| formula | space group | expt. | theory | result |
|---|---|---|---|---|
| Se6 Sn2 Ta1 | C2/m, monoclinic | - | r2SCAN+rVV10 | elastic modulus c11 45.1 GPa; elastic modulus c12 17.2 GPa; elastic modulus c13 33.4 GPa; elastic modulus c22 113 GPa; elastic modulus c23 15.2 GPa; elastic modulus c33 58.2 GPa |
| In1 Nb6 Se5 Te3 | P-6, hexagonal | - | DFT (r2SCAN) | B0 80 GPa |
| Fe1 Mg2 O4 | Cmmm, orthorhombic | - | r2SCAN+U shifted to the HSE06 gap | long-wavelength index of refraction 2.10; ε∞ 4.41; n at 589 nm 2.21; birefringence in the long-wavelength limit 0.287; double refraction for 589 nm light 0.358; Abbe number 12 |
| Ti3Ir2In3 | P-62m | - | DFT (r2SCAN) | density of states at the Fermi energy including spin-orbit interaction 0.27 per eV per atom |
| Ta14NbSn | Cmmm | - | DFT (r2SCAN) | ratio of absorption cross-section to particle volume for a small sphere suspended in water at wavelengths of 400 to 700 nm 16 μm²/μm³; ratio of absorption cross-section to particle volume for a small sphere suspended in water at wavelengths of 700 to 1350 nm 4.6 μm²/μm³ |
| ScCu2Zn5 | Immm | - | DFT (r2SCAN) | bare conduction-electron plasma energy Ep 6.10 eV; smallest principal Drude plasma energy ħω_p 5.44 eV; energy of the lowest-lying plasmon 12.67 eV; Q_LSP (−ε′/ε″) at 633 nm 0.38; percentage of solar radiation absorbed by an opaque slab 33 %; VLT (10 nm film) 22 % |
| P2 Se6 Sn2 | P21/c, monoclinic | - | r2SCAN+rVV10 | elastic modulus c11 57.5 GPa; elastic modulus c12 16.7 GPa; elastic modulus c13 14.9 GPa; elastic modulus c22 32.7 GPa; elastic modulus c23 20.7 GPa; elastic modulus c33 35.4 GPa |
| B2 Cr1 Ni5 O10 | Pmc21, orthorhombic | - | hybrid DFT (HSE06) | theoretical bandgap 0.99 eV |
| Al28 V1 | I-43m, cubic | - | DFT (r2SCAN) | V 3d PDOS per atom integrated over occupied states 3.9; occupied V 3d band center relative to the Fermi level -1.43 eV; Al 3p PDOS per atom integrated over occupied states 2.1; occupied Al 3p band center relative to the Fermi level -4.41 eV |
| C12H21NO3S | P21, monoclinic | - | r2SCAN+rVV10 | average net Bader charge per C atom 0.15 e; average net Bader charge per H atom 0.08 e; average net Bader charge per O atom -1.28 e; average net Bader charge per N atom -1.40 e; average net Bader charge per S atom 1.74 e |
| Ga1 Mo1 Ti1 | I4/mmm, tetragonal | - | DFT (r2SCAN) | bandwidth of hyperbolic dispersion 0.00 eV; average interband dielectric loss factor ε″ over the 800–2500 nm band 41 |
| FePdPt14 | Amm2 | - | DFT (r2SCAN) | ΔEf -0.05 eV/atom |
| Ga2 Pt9 Sn1 | P4/mmm, tetragonal | - | DFT (r2SCAN) | interband contribution to ε2 at 0.5 eV 17; interband contribution to ε2 at 0.75 eV 18; interband contribution to ε2 at 1 eV 27; interband contribution to ε2 at 1.25 eV 30; interband contribution to ε2 at 1.5 eV 32; interband contribution to ε2 at 2 eV 48 |
| Al1 Co2 Hf2 Ir2 Zn1 | P-4m2, tetragonal | - | DFT (r2SCAN) | Hf 5d partial density of states at the Fermi level per eV per Hf atom 0.30; Co 3d partial density of states at the Fermi level per eV per Co atom 0.23; Ir 5d partial density of states at the Fermi level per eV per Ir atom 0.18; Zn 3d partial density of states at the Fermi level per eV per Zn atom 0.010; Al 3p partial density of states at the Fermi level per eV per Al atom 0.17 |
| Au5 Ga1 Y6 | Immm, orthorhombic | - | DFT (r2SCAN) | bare conduction-electron plasma energy Ep 4.08 eV; smallest principal Drude plasma energy ħω_p 3.98 eV; energy of the lowest-lying plasmon 12.23 eV; Q_LSP (−ε′/ε″) at 633 nm 0.21; percentage of solar radiation absorbed by an opaque slab 41 %; VLT (10 nm film) 41 % |
| β-Cu2P2O7 | C2/m | Cu2P2O7 (C2/c): density 4.15 g/cm³ | DFT (r2SCAN) | distance to the convex hull 0.0 meV/atom; atomisation energy per atom 4.94 eV/atom; D_calc 4.12 g/cm³ |